{"formula": "GaN", "case": "Au-on-Ga substitution, x_Au = 25%", "xc": "HSE", "calculated largest E_g near the Fermi energy [eV]": 0.353, "calculated E_LUMO − E_HOMO [eV]": 0.000, "net μ_spin per cell [Bohr magnetons]": 0.080, "maximum atom-resolved spin moment [Bohr magnetons]": 0.039, "observed": "undoped GaN (hexagonal, P63mc): band gap 3.4 eV"}